| formula | space group | functional | Sb 5p orbital occupancy per atom | occupied Sb 5p band centre relative to EF [eV] |
|---|---|---|---|---|
| monoclinic Bi5Sb7 | Cm, No. 8 | r2SCAN+rVV10 | 3.3 | -2.94 |